Within r2SCAN+rVV10, AgRb3Te2 (R-3c) is found to have a tellurium electric field gradient (Vzz) of 22.5 ×10²¹ V/m² and an electric field gradient asymmetry η at the tellurium nucleus of 0.00.